{"compound": "ZrTi2N3", "space_group": "Immm", "method": "vdW-DF-cx", "remark": "doubtful: it includes the strain energy of another functional's geometry", "mixing energy relative to ZrN and TiN in the Fm-3m structure [meV atom⁻¹]": 56.97}